Calculated properties

crystal; symmetry; system; functional; remark; result
Si_Ti substitutional defect in amorphous Ti42C17N41; -; averaged over the different sites; RPBE on r²SCAN geometries; "not checked against measurements; a learned potential made the glass; some hops end in hardly any well; sites were chosen for an easy hop of the host's atom"; Em into a neighbouring V_Ti 1.02 eV
conversion of [Ge(OH)5]⁻ to [GeCl(OH)4]⁻ in water that consumes one Cl⁻ and one H⁺ and releases one H2O; -; -; ωB97M-V/C-PCM//B3LYP-D4 with no outer waters and a literature proton hydration energy; not checked against measurements, and ωB97M-V/SMD's mean absolute error on binding constants is 8.1 log units; log10 equilibrium constant (25 °C) 9.1
hydroxylated (-111) face of monoclinic-phase HfO2 bearing 2.3 terminal and 2.3 bridging OH groups per square nanometer; -; C atom (bonded to 2 H, C and Al, and to Hf of the surface) of intact adsorbed AlEt3, surface coverage 0.76 nm⁻²; r²SCAN on r²SCAN+rVV10 geometries; a bond of the surface opens; "atoms-in-molecules (AIM) charge on C in the ground state -0.63 e; Bader charge of C with the core hole (hole charge included) -1.30 e; core-hole-induced increase in the adsorbate's Bader electron count (overestimates CT) 0.18"
clean Mo(110) surface versus an a-SiO2 surface with 4.1 OH groups per nm²; -; "initial uptake of MoCl5 after the inhibitor bis(dimethylamino)dimethylsilane (100 Pa; a layer with a one-molecule gap in each cell wherever it stays), P_prec = 10 Pa"; transition-state theory on optB88-vdW//r²SCAN+rVV10 (no better than guessing on published processes); "r2SCAN+rVV10 missed its lab check on sticking probabilities; first steps on ideal surfaces, not a film's selectivity; one patch of a glass that a learned potential made; the slab has a lower form; this approach missed its lab check on selectivity; uptake on Mo(110) is rough"; log10 of the uptake rate ratio of Mo(110) to SiO2 at 250 °C 4.1
bare RuAl(110); -; Cl atom (bonded to Al and 2 Ru of the surface) of reacted WOCl4 (split into Cl3OW (on Al and Ru) and Cl (on Al and Ru)), coverage 1.00 per nm²; r²SCAN ΔSCF on r²SCAN+rVV10 geometries; "its lab check passed, but had no case like this; other products may be lower"; binding energy Eb of the chlorine 2p3/2 level with respect to the Fermi energy after calibration to one experimental line 198.62 eV
monoclinic Ga2O3; -; oxygen–silicon complex (O_i–Si_Ga), q = 0, S = 1/2, 4-fold coordinated Ga site with a mean O–Ga distance of 1.84 Å, approximate C1 symmetry; r²SCAN on HSE06 geometries; this charge is never the stable one; "spin population summed over all Ga atoms -0.01 electrons; spin population summed over all O atoms 1.03 electrons; spin population summed over all Si atoms -0.01 electrons"
chlorine at the coincidence interface of iridium (111) with silicon-terminated 3C-SiC(111); -; solute coverage 1 atom per 0.77 nm², 4:3 coincidence cell, 30° rotation, SiC strained 1.9% and 1.9%; RPBE; "the same calculation in r2SCAN missed its lab check; an idealized interface, with no sites tried inside the SiC; the conductor would break within itself first; includes a transfer of charge that parted faces wouldn't have"; ΔW_sep per solute atom (Rice-Wang), solute on the SiC fracture surface, negative for embrittlement -5.76 eV
hydroxylated m-ZrO2(-111) with 4.5 × 10¹⁴ bridging OH/cm²; -; "reaction [C4H10O3P]H* + HfCl4 → [C4H10O3P]HfCl3* + HCl at a full inhibitor layer of butylphosphonic acid (bound by BuPO3H2 + OH* → PC4H10O3* + H2O; 4.5 per nm²), 1.33 nm² surface unit cell, gas-phase pressure of 10 Pa"; transition-state theory on optB88-vdW//r²SCAN+rVV10; "not checked against measurements; an unconfirmed saddle; the reference layer relaxed to a lower form; with estimated vibrations"; "activation energy for reaction out of the adsorbed state from the Arrhenius equation at 250 °C 1.36 eV; lg(k/s⁻¹) for the reaction starting from the adsorbed state, 250 °C 0.0; log10 of the reactive sticking coefficient at 250 °C -5.2"
clean Si(001)-2×1, with one Sb atom in the nearest like top site that isn't bonded to the site; -; reaction GeH4(g) → GeH3* + H* (dissociative adsorption) at the two atoms of one dimer (bare Si and bare Si), 2.36 nm² cell; r²SCAN+rVV10; not checked against measurements; "E_ads before reaction (negative = bound) -0.41 eV; reaction energy with the separated reactants as the zero of energy, to the product -2.46 eV"
gas-phase dissociative ionization e⁻ + tBuNH2 → tBu + NH2⁺ + 2 e⁻; -; parent molecule: tert-butylamine; CCSD(T)//ωB97X-D3(BJ); -; thermochemical threshold Eth(0 K) 14.75 eV
gas-phase electron-impact dissociative ionization e + RuH2 → RuH⁺ + H + 2e; -; -; CCSD(T)//ωB97X-D3(BJ); "not checked against measurements; a ground state's spin is unsure"; thermochemical threshold Eth(0 K) 10.78 eV
perovskite SrTiO3 with 2 Gd for Sr and 1 Sr vacancy in 8 formula units; -; lowest arrangement found, stress-free, space group Pmm2, pseudocubic axes a ≤ b ≤ c; LDA; "not checked against measurements; the cell is polar, so this may be a frozen ferroelectric's response; omits the quantum motion that keeps real SrTiO3 non-polar; includes local shifts around the defects"; ionic polarization calculated from formal charges 35.2 μC/cm2
amorphous form of InGaZnO4; -; "O atom (bonded to 1 In, 1 Ga and 1 Zn; 3.21 Å from the defect) at an O vacancy holding one H (charge -1; as H on metal; the missing O was bonded to 3 In and 1 Ga; nearest metals Ga at 1.5 Å, Zn at 1.9 Å, Ga at 2.2 Å, Zn at 3.2 Å and Ga at 3.3 Å)"; r²SCAN; "such values missed their lab check; a learned potential made the glass; metals trap two of the electrons, and in HSE06 such forms are almost never as stable as charge +1; the sign means little, as η is near 1"; "¹⁷O quadrupole coupling C_Q (eQV_zz/h) -5.37 MHz; EFG tensor asymmetry 0.95"
SiMe3(NMe2) adsorbed on α-quartz SiO2(0001) with 9.7 geminal silanols per nm²; -; molecular adsorption, coverage 0.70 nm⁻²; RPA@PBEsol//r²SCAN+rVV10; not checked against measurements; E_slab+ads − E_slab − E_ads,free -0.55 eV
gaseous B(OiPr)3; -; -; PBE0-D3(BJ); -; "d_B-O (central atom-ligand bond) 1.364 Å; partial charge on the central B from IAO population analysis 0.66 e; QTAIM charge on the central B 2.38 e"
N_O in amorphous In-Zn oxide (In:Zn = 1:5); -; charge -1, as a nitride ion, with N bonded to Zn at 1.94 Å, Zn at 2.00 Å, Zn at 2.03 Å, Zn at 2.05 Å, Zn at 2.06 Å; r²SCAN; a learned potential made the glass; "highest harmonic LVM wavenumber of the defect in a rigid host 560 1/cm; Bader charge of that N -1.53 e"
single Sb atom on freestanding 1T-TiS2 monolayer with one S vacancy in the top S layer; -; -; r²SCAN+rVV10; this method missed its lab check; "E_bind at the most favourable binding site, free-atom reference, positive when bound 2.22 eV; energy of the transition state for crossing the sheet, with the free atom as zero 0.87 eV; energy relative to bulk Sb at its deepest site 0.57 eV; relative energy of the pass-through transition state (zero: Sb atom in its bulk) 3.66 eV; relative energy of the deepest site (zero: adatom on pristine sheet) -0.69 eV; energy of the penetration transition state referenced to the adatom on the pristine sheet 2.40 eV"
gas-phase reaction Ba(tfac)2 → Ba(tfac) + tfac; -; tfac: trifluoroacetylacetonato; a collision-limit estimate on CCSD(T)//PBE0-D3(BJ); not checked against measurements; "upper-limit estimate of log10(k∞ / s⁻¹) at T = 200 °C -34.6; upper-limit estimate of log10(k∞ / s⁻¹) at T = 300 °C -25.0; upper-limit estimate of log10(k∞ / s⁻¹) at T = 400 °C -18.2"
β-Si3N4; P63/m, no. 176; silicon-site vacancy (V_Si), charge -3, spin 1/2, about Cs symmetry, nucleus: N with 3 Si at 1.72 to 1.78 Å, 2.83 Å from the atom with the most spin; r²SCAN on HSE06 geometries; -; "¹⁴N nuclear quadrupole coupling constant -2.69 MHz; net spin within the atom's Voronoi cell 0.014 electrons"
Si adatom on Ni-terminated δ-Ni2Si(100); -; most stable bulk-truncated termination; RPBE; the same calculation in r2SCAN missed its lab check on pure metals' adatoms; "migration energy along [010] 0.78 eV; effective diffusion barrier along [010], formation energy plus migration barrier, stoichiometric crystal at 300 °C 1.35 eV; migration energy perpendicular to [010] 0.66 eV; activation energy Q for diffusion transverse to [010], formation plus migration, at exact stoichiometry and 300 °C 1.23 eV"
bond-breaking step that turns adsorbed Ti(NH2)I4 into adsorbed Ti(NH2)I3 plus iodine adatom on N/Ti-terminated TiN(100); -; -; harmonic transition-state theory on r²SCAN+rVV10//rev-vdW-DF2; the same calculation in rev-vdW-DF2 missed its lab check on barriers; "log10(k1/s⁻¹), forward step, T = 200 °C 9.4; log10(k1/s⁻¹), forward step, T = 300 °C 10.0; log10(k1/s⁻¹), forward step, T = 400 °C 10.3; log10 of the reverse rate constant in s⁻¹ at 300 °C, per site at unit coverages -0.8"
the (103)[010] symmetric tilt grain boundary in θ-CuAl2; -; -; r²SCAN; "not checked against measurements; may include another fault beside the boundary"; "grain-boundary energy γGB 0.413 J/m²; area-normalised excess volume -0.02 Å"
5-layer stack of BN in Ab Ba Ac Ca Ac stacking; -; anion positions in capital letters, lowest atomic plane first; r²SCAN+rVV10; not checked against measurements; "average electrostatic potential at the atoms of layer 2 relative to those of layer 1 (layers numbered from the bottom) 27.0 mV; areal density of electrons transferred upward from layer 1 to layer 2 -0.15 ×10¹² cm⁻²; average electrostatic potential at the atoms of layer 3 relative to those of layer 2 (layers numbered from the bottom) 122.5 mV; areal density of electrons transferred upward from layer 2 to layer 3 -3.25 ×10¹² cm⁻²; average electrostatic potential at the atoms of layer 4 relative to those of layer 3 (layers numbered from the bottom) 1.9 mV; areal density of electrons transferred upward from layer 3 to layer 4 0.01 ×10¹² cm⁻²"
4H-SiC; -; lead on the silicon site (Pb_Si), 4H, hex. Si lattice site, uncharged, 1E+20 defects/cc; PBEsol (partly with r²SCAN force constants) + T-matrix and Boltzmann transport; "the same calculation in r2SCAN missed its lab check; from a small supercell, whose images affect the defect strongly"; "mean phonon-defect scattering rate at 2 THz (force-constant perturbation only) 0.038 ns⁻¹; mean phonon-defect scattering rate at 3 THz (force-constant perturbation only) 0.25 ns⁻¹; mean phonon-defect scattering rate at 4 THz (force-constant perturbation only) 1.1 ns⁻¹; mean phonon-defect scattering rate at 6 THz (force-constant perturbation only) 17 ns⁻¹; mean phonon-defect scattering rate at 8 THz (force-constant perturbation only) 88 ns⁻¹; mean phonon-defect scattering rate at 12 THz (force-constant perturbation only) 27 ns⁻¹"
bare Ge(111), with adatoms and rest atoms (2×2); -; recoil ejection of Ge from the surface, kick along the outward normal to the Ge atom, which has 3 Ge-Ge bonds to the surface and lies 0.73 Å below the highest atom, 1.66 nm² cell at 0 K; r²SCAN; -; mean length of its Ge-Ge bonds to the surface (before the kick) 2.48 Å
InAl7N8; Cm; Zr on Al's site, an ordered alloy, on the 4b site with 4 N neighbours at a mean 1.90 Å, with the pure elements as reservoirs; HSE06; "a hybrid suits this metal reservoir poorly; not checked against measurements"; "formation energy (EF = Eg/2) 0.19 eV; most stable charge state with the Fermi level at midgap 1 e; E_form at the VBM (q = +1) -2.09 eV; E_form at the VBM (q = 0) 2.14 eV"
surface reaction SiH2F2* → SiH2F* + F* on the Si-terminated PtSi(011) surface (axes b < a < c); -; -; optB88-vdW//rev-vdW-DF2; not checked against measurements; ΔE_rxn (species adsorbed separately) -1.01 eV
an adlayer of CN on Si-terminated NiSi2(111); -; 1.15 nm² cell; RPBE//rev-vdW-DF2; "not checked against measurements; the surface itself rearranges; may be far too high, as forms that rebuild the surface were set aside"; integral formation energy per adsorbate at 15.6 nm⁻² coverage, vs. CH4(g), NH3(g) and H2(g) 3.58 eV
surface reaction W(CH3)6_ads → W(CH3)5_ads + CH3_ads on tetragonal WSi2(112), Si termination; -; -; optB88-vdW//rev-vdW-DF2; the same calculation in rev-vdW-DF2 missed its lab check; "transition-state energy relative to the adsorbed reactant 0.17 eV; transition-state level on the energy profile, with the gas-phase reactant as zero -0.56 eV"
gas-phase ligand exchange Ru(C2H5)Cp(CO)2 + AlH(CH3)2 → RuHCp(CO)2 + Al(C2H5)(CH3)2; -; -; transition-state theory with Eckart tunneling on PBE0-D3(BJ)//ωB97X-D3(BJ); not checked against measurements; "log₁₀[k∞(100 °C)/(cm³ molec⁻¹ s⁻¹)] -30.7; log₁₀[k∞(200 °C)/(cm³ molec⁻¹ s⁻¹)] -27.5; log₁₀[k∞(300 °C)/(cm³ molec⁻¹ s⁻¹)] -25.4; log₁₀[k∞(400 °C)/(cm³ molec⁻¹ s⁻¹)] -23.9"
C11b MoSi2(110) / 4 atomic planes of rock-salt TiN(001) / C11b MoSi2(110) junction; -; bottom-to-top order, 6:12:6 commensurate interface supercell (surface cells per layer), max. strain 2.5%, layer-to-layer twist of close-packed rows 3°, then 3°; r²SCAN + Landauer transport; "this method missed its lab check on sharp joins of pure metals; an idealized interface; sensitive to the cell, as the crystal has few channels"; "area-normalized resistance 13.2 fΩ m²; mean reflection coefficient for electrons 59.3 %; area-normalized Landauer conductance 0.04501 ×10¹⁵ S/m²"
a-In–Ga–Zn–O with cation ratio In:Ga:Zn = 2:1:1; -; "O atom (bonded to 2 In and 1 Zn; 2.59 Å from the defect) at an O vacancy holding one H (charge +1; as H on metal; the missing O was bonded to 3 In and 1 Zn; nearest metals Zn at 1.9 Å, In at 2.2 Å, In at 2.4 Å, In at 2.6 Å and In at 3.5 Å)"; LAK on r²SCAN geometries; "such values missed their lab check; a learned potential made the glass"; ¹⁷O quadrupole coupling C_Q (eQV_zz/h) 4.46 MHz